crystal, symmetry, theory, result, experiment
MnScSe3, "C2/m, #12", r2SCAN shifted to the HSE06 gap, refractive index at long wavelengths 3.50; electronic permittivity 12.2; refractive index at 589 nm 2.96; birefringence at long wavelengths 0.775; birefringence at 589 nm 0.320; onset of direct absorption at 1 per μm 0.94 eV, -
skutterudite Co2Ge3Te3, -, r2SCAN shifted to the HSE06 gap, refractive index at long wavelengths 4.38; electronic permittivity 19.2; refractive index at 589 nm 6.14; birefringence at long wavelengths 0.005; birefringence at 589 nm 0.002; onset of direct absorption at 1 per μm 1.24 eV, -
LiNbO3-type LiTaO3, -, r2SCAN shifted to the HSE06 gap, refractive index at long wavelengths 2.08; electronic permittivity 4.32; refractive index at 589 nm 2.13; birefringence at long wavelengths 0.025; birefringence at 589 nm 0.026; Abbe number 32, "refractive index = 2.18 (at 633 nm, zero field), electronic permittivity = 4.497 (single crystal, in the basal plane, 300 K, polarized infrared reflectivity), size of the birefringence = 0.002 (stoichiometric composition)"
Al2SiO5, "Pnnm, #58", r2SCAN shifted to the HSE06 gap, refractive index at long wavelengths 1.60; electronic permittivity 2.57; refractive index at 589 nm 1.61; birefringence at long wavelengths 0.010; birefringence at 589 nm 0.011; Abbe number 87, "refractive index = 1.639 (andalusite, at 589 nm, mean of principal indices), size of the birefringence = 0.01 (andalusite, single crystal, at 589 nm)"
Ba3P6O6N8, "P-3, #147", r2SCAN shifted to the HSE06 gap, refractive index at long wavelengths 1.87; electronic permittivity 3.50; refractive index at 589 nm 1.89; birefringence at long wavelengths 0.002; birefringence at 589 nm 0.004; Abbe number 54, -
LiSbSiO5, "C2/c, #15", r2SCAN shifted to the HSE06 gap, refractive index at long wavelengths 1.69; electronic permittivity 2.86; refractive index at 589 nm 1.71; birefringence at long wavelengths 0.016; birefringence at 589 nm 0.014; Abbe number 58, -
C13H14F2N6O2, "P-1, #2", r2SCAN+rVV10 shifted to the HSE06 gap, refractive index at long wavelengths 1.68; electronic permittivity 2.82; refractive index at 589 nm 1.71; birefringence at long wavelengths 0.240; birefringence at 589 nm 0.259; Abbe number 34, -
vacancy-ordered double perovskite Rb2TeI6, "P4/mnc, #128", r2SCAN+rVV10 shifted to the HSE06 gap, refractive index at long wavelengths 2.53; electronic permittivity 6.38; refractive index at 589 nm 3.13; birefringence at long wavelengths 0.069; birefringence at 589 nm 0.180; onset of direct absorption at 1 per μm 2.32 eV, -
Rb2ZrW3O12, "R-3m, #166", r2SCAN shifted to the HSE06 gap, refractive index at long wavelengths 2.12; electronic permittivity 4.48; refractive index at 589 nm 2.21; birefringence at long wavelengths 0.051; birefringence at 589 nm 0.053; Abbe number 17, -
CoTi(PO4)2, P-1, r2SCAN+U shifted to the HSE06 gap, refractive index at long wavelengths 1.87; electronic permittivity 3.49; refractive index at 589 nm 1.92; birefringence at long wavelengths 0.067; birefringence at 589 nm 0.079; Abbe number 20, -
Mg30ZnCoO32, "P4/mmm, #123", r2SCAN+U shifted to the HSE06 gap, refractive index at long wavelengths 1.70; electronic permittivity 2.90; refractive index at 589 nm 1.72; birefringence at long wavelengths 0.004; birefringence at 589 nm 0.005; Abbe number 65, -
C4H6N2O, Fdd2, r2SCAN+rVV10 shifted to the HSE06 gap, refractive index at long wavelengths 1.68; electronic permittivity 2.82; refractive index at 589 nm 1.71; birefringence at long wavelengths 0.190; birefringence at 589 nm 0.206; Abbe number 33, -
Tl2Hg2PdCl8, C2/m, r2SCAN+rVV10 shifted to the HSE06 gap, refractive index at long wavelengths 2.03; electronic permittivity 4.12; refractive index at 589 nm 2.09; birefringence at long wavelengths 0.213; birefringence at 589 nm 0.237; Abbe number 23, -
Rb2MoO2S2, "C2/c, #15", r2SCAN+rVV10 shifted to the HSE06 gap, refractive index at long wavelengths 2.05; electronic permittivity 4.21; refractive index at 589 nm 2.17; birefringence at long wavelengths 0.302; birefringence at 589 nm 0.453; Abbe number 9.7, -
Bi2InNbO7, Imma, r2SCAN shifted to the HSE06 gap, refractive index at long wavelengths 2.43; electronic permittivity 5.91; refractive index at 589 nm 2.56; birefringence at long wavelengths 0.058; birefringence at 589 nm 0.083; Abbe number 15, -
Bi6HfO8(PO4)2, "C2, #5", r2SCAN shifted to the HSE06 gap with spin–orbit coupling, refractive index at long wavelengths 2.17; electronic permittivity 4.69; refractive index at 589 nm 2.24; birefringence at long wavelengths 0.101; birefringence at 589 nm 0.115; Abbe number 22, -
Cs2B2S3O13, "P21/c, #14", r2SCAN shifted to the HSE06 gap, refractive index at long wavelengths 1.56; electronic permittivity 2.43; refractive index at 589 nm 1.57; birefringence at long wavelengths 0.011; birefringence at 589 nm 0.012; Abbe number 86, -
C18H20N2O4S2, P-1, r2SCAN+rVV10 shifted to the HSE06 gap, refractive index at long wavelengths 1.80; electronic permittivity 3.24; refractive index at 589 nm 1.86; birefringence at long wavelengths 0.442; birefringence at 589 nm 0.526; Abbe number 18, -
Cs2Rb3NpO6, "C2/m, #12", r2SCAN shifted to the HSE06 gap, refractive index at long wavelengths 1.81; electronic permittivity 3.26; refractive index at 589 nm 1.85; birefringence at long wavelengths 0.008; birefringence at 589 nm 0.009; Abbe number 25, -
Cd2CoF6, "P42/mnm, #136", r2SCAN+U shifted to the HSE06 gap, refractive index at long wavelengths 1.55; electronic permittivity 2.39; refractive index at 589 nm 1.56; birefringence at long wavelengths 0.028; birefringence at 589 nm 0.029; Abbe number 55, -
KCo(SO4)2, "C2/m, #12", r2SCAN+U shifted to the HSE06 gap, refractive index at long wavelengths 1.80; electronic permittivity 3.26; refractive index at 589 nm 1.97; birefringence at long wavelengths 0.084; birefringence at 589 nm 0.149; onset of direct absorption at 1 per μm 2.56 eV, -
LuZn3N3, P63/mmc, r2SCAN shifted to the HSE06 gap, refractive index at long wavelengths 2.56; electronic permittivity 6.57; refractive index at 589 nm 2.72; birefringence at long wavelengths 0.018; birefringence at 589 nm 0.009; onset of direct absorption at 1 per μm 1.72 eV, -
AgInCl4, "P-42c, #112", r2SCAN+rVV10 shifted to the HSE06 gap, refractive index at long wavelengths 1.77; electronic permittivity 3.13; refractive index at 589 nm 1.81; birefringence at long wavelengths 0.019; birefringence at 589 nm 0.022; Abbe number 30, -
Na3Ca2PaTe6, "C2/m, #12", r2SCAN+rVV10 shifted to the HSE06 gap, refractive index at long wavelengths 2.48; electronic permittivity 6.17; refractive index at 589 nm 2.79; birefringence at long wavelengths 0.080; birefringence at 589 nm 0.130; onset of direct absorption at 1 per μm 2.43 eV, -
Na5AtBr4, "C2/m, #12", r2SCAN shifted to the HSE06 gap with spin–orbit coupling, refractive index at long wavelengths 1.77; electronic permittivity 3.13; refractive index at 589 nm 1.81; birefringence at long wavelengths 0.006; birefringence at 589 nm 0.008; Abbe number 25, -
NiVAsO6, P-31c, r2SCAN+U shifted to the HSE06 gap, refractive index at long wavelengths 2.44; electronic permittivity 5.95; refractive index at 589 nm 2.66; birefringence at long wavelengths 0.182; birefringence at 589 nm 0.195; onset of direct absorption at 1 per μm 2.79 eV, -
AcNiRhO6, "P312, #149", r2SCAN+U shifted to the HSE06 gap, refractive index at long wavelengths 2.77; electronic permittivity 7.65; refractive index at 589 nm 3.71; birefringence at long wavelengths 0.163; birefringence at 589 nm 0.729; onset of direct absorption at 1 per μm 1.72 eV, -
TlSmMo2O8, "P4/nnc, #126", r2SCAN shifted to the HSE06 gap, refractive index at long wavelengths 2.10; electronic permittivity 4.42; refractive index at 589 nm 2.16; birefringence at long wavelengths 0.030; birefringence at 589 nm 0.035; Abbe number 25, -
BaTcF6, "R-3, #148", r2SCAN shifted to the HSE06 gap, refractive index at long wavelengths 1.62; electronic permittivity 2.63; refractive index at 589 nm 1.64; birefringence at long wavelengths 0.040; birefringence at 589 nm 0.041; Abbe number 61, -
CdNi2F6, "P42/mnm, #136", r2SCAN+U shifted to the HSE06 gap, refractive index at long wavelengths 1.55; electronic permittivity 2.41; refractive index at 589 nm 1.57; birefringence at long wavelengths 0.027; birefringence at 589 nm 0.028; Abbe number 62, -
RbTl3Cr2Cl9, P-3m1, r2SCAN+U+rVV10 shifted to the HSE06 gap, refractive index at long wavelengths 2.63; electronic permittivity 6.92; refractive index at 589 nm 1.76; birefringence at long wavelengths 1.375; birefringence at 589 nm 0.580; onset of direct absorption at 1 per μm 0.52 eV, -
CrB2O4, "C2/c, #15", r2SCAN+U shifted to the HSE06 gap, refractive index at long wavelengths 1.78; electronic permittivity 3.17; refractive index at 589 nm 1.80; birefringence at long wavelengths 0.056; birefringence at 589 nm 0.064; Abbe number 51, -